Crystal, Space group, System, Theory, Remark, Result
"thiophene adsorbed on W(110), with half a layer of O in threefold hollows (2×1)", -, "intact molecule, surface coverage 0.88 nm^-2", vdW-DF2, not checked against measurements, E_ads (negative for stable adsorption) -0.54 eV
"wz-Al0.67Sc0.33N with Si and compensating vacancies on 12.5% and 4.17% of the cation lattice sites, respectively", -, "unstressed, disorder represented by a single Al24Sc16Si6N48 quasirandom cell", DFT-LDA, the same calculation in r2SCAN+rVV10 missed its lab check, "ε∞ (E ⊥ c) 5.42; extraordinary component of the high-frequency dielectric tensor, E ∥ c 5.65"
subsurface interstitial N under the Cu(111) surface, -, "2.0 N atoms/nm², most stable site 2.15 to 4.3 Å deep", rev-vdW-DF2, this method missed its lab check on pure metals, energy of absorption per N atom from NH3 gas with release of 3/2 H2 gas (negative if exothermic) 2.75 eV; energy relative to the N adatom 0.55 eV
the gas-phase ligand exchange RhCl(PF3)2 + Si2H6 → RhH(PF3)2 + SiH3SiH2Cl, -, -, ωB97X-D3(BJ), -, ΔS of reaction at 1 bar and 298 K 20.6 J/(mol K); ΔZPVE from reactants to products -0.8 kJ/mol
ZrO2:Si (6.25 cat%) in the monoclinic P21/c phase, -, "epitaxially strained to the (111) plane of the polar phase at +1% biaxial strain, in its own lowest-energy orientation, single Zr30Si2O64 SQS", r2SCAN+rVV10, not checked against measurements; the polar phase is strongly distorted; the monoclinic phase is strongly distorted, total energy difference with respect to the Pca2_1 ferroelectric film 52.3 meV per formula unit
tetragonal rutile tin dioxide, -, "V_Sn, ground-state configuration in each charge state", DD-r2SCAN, the same atoms are lower as another defect; a doubtful state; the spin is unsure; not checked against measurements, "defect relaxation volume for q = 0 4.2 Å3; biaxial strain coefficient of the formation energy, (001) plane, tensile strain positive, charge state q = 0 -61 meV/%; rate of change of the formation energy with uniaxial-stress tensile strain along [100], q = 0, lowest value over orientations -46 meV/%; rate of change of the formation energy with uniaxial-stress tensile strain along [100], q = 0, highest value over orientations 22 meV/%"
"Hf0.5Zr0.5O2:La (Pca2₁, 6.25% cation-site substitution, 1.56% of O sites vacant for charge balance)", -, "epitaxially strained to the (001) plane of the polar phase at -2% biaxial strain, in its own lowest-energy orientation, single Hf15Zr15La2O63 SQS", HSE06 on r2SCAN+rVV10 geometries, not checked against measurements, "HOMO energy relative to the polar Pca2_1 film, anion-aligned -0.06 eV; E_CBM − E_CBM(polar Pca21 film), aligned at the anions -0.11 eV"
amorphous indium gallium zinc oxide with an atomic ratio of In:Ga:Zn = 5:1:6, -, "O atom (bonded to 1 In and 2 Zn; to 2 In and 2 Zn without the defect; 2.96 Å from the defect) at an O vacancy (charge +2; the missing O was bonded to 1 In, 1 Ga and 1 Zn; nearest metals Zn at 2.4 Å, Ga at 2.7 Å, In at 2.8 Å, Zn at 3.2 Å and Zn at 3.3 Å)", LAK on r2SCAN geometries, such values missed their lab check; a learned potential made the glass, C_Q (e²qQ/h) of ¹⁷O 3.35 MHz
N-for-O substitution in amorphous Ga-Zn oxide with 1 Ga to every 5 Zn, -, "at an O site with original Zn–O bond lengths of 1.82, 2.05, 2.12 and 2.18 Å", HISS, "a learned potential made the glass; not checked against measurements, and a related check on crystals missed; a single hole may be bound too weakly; one site in one model", U_eff 0.97 eV
SiH2Cl2 adsorbed on bare GaN(10-10), -, "coverage 1.01 per nm², intact", r2SCAN+rVV10, "at best metastable, as a reacted form is lower in r2SCAN+rVV10", shortest Cl-Ga bond length between adsorbate and surface 2.75 Å; largest Si-Cl bond length change upon adsorption 0.026 Å; largest Si-H bond length change upon adsorption -0.007 Å
clean Mo(110), -, "reaction [O]* + MoCl5 → Cl* + [O]MoCl4 at a full inhibitor layer of CF3COOH (bound by CF3COOH → C2OF3* + O* + ½ H2; 3.9 per nm²), 1.54 nm² surface unit cell", optB88-vdW//r2SCAN+rVV10, not checked against measurements, "apparent barrier (transition state vs. separated reactants) -0.24 eV; Ea from the adsorbed state 0.58 eV; adsorbed-product state energy with respect to the isolated reactants -0.34 eV; ΔE, separated reactants → separated products 0.36 eV"
TiSi2 (titanium disilicide), Fddd, "vacancy-mediated Li diffusion, replacing silicon, paired with a vacancy on the Si sublattice, a shortest and c longest axis, rich limits from elemental solids or vacancy formation energy falling to zero, secondary compounds ignored", optB86b-vdW on r2SCAN geometries, the same calculation in r2SCAN missed its lab check; diffusion in real samples may be far faster, Q with thermal equilibrium vacancies (Ti-rich limit) 2.28 eV; Q with thermal equilibrium vacancies (Si-rich limit) 3.10 eV
SiO2 film on (11-20)-oriented 4H-SiC, -, C atom (bonded to 1 H at 1.10 Å and 3 Si at 1.83 to 1.86 Å; 0.8 Å into the 4H-SiC from the interface) in a stack, HSE06 hybrid DFT, one small model of the interface, q_IAO(C) in the ground state -1.04 e
Ru(EtCp)2 adsorbed on Al-terminated RuAl(100) precovered with 1.2 (EtCp) per nm², -, 1.61 nm² surface supercell, optB88-vdW//rev-vdW-DF2, the same calculation in rev-vdW-DF2 missed its lab check on clean surfaces; the search may have missed a lower arrangement of the layer, adsorption energy (negative values indicate binding) -1.15 eV; adsorption energy difference from the bare surface (positive if weaker) -0.27 eV
clean Rh(111), -, "Cl atom (bonded to 3 Rh of the surface; one of 2 alike) of reacted InCl3 (split into ClIn (on Rh) and 2 × Cl (on Rh)), surface coverage 1.01 nm⁻²", r2SCAN ΔSCF on r2SCAN+rVV10 geometries, "its lab check passed, but had no case like this; other products may be lower", Cl 2p3/2 XPS peak position on a Fermi-referenced binding-energy scale calibrated with one measured line 198.63 eV
amorphous indium gallium zinc oxide with an atomic ratio of In:Ga:Zn = 5:1:3, -, "O atom (bonded to 2 In and 1 Zn at 1.97 to 2.07 Å), defect-free, melt-quenched sample 4", r2SCAN meta-GGA, such values missed their lab check; a learned potential made the glass, C_Q (e²qQ/h) of ¹⁷O 5.05 MHz; electric field gradient asymmetry parameter 0.49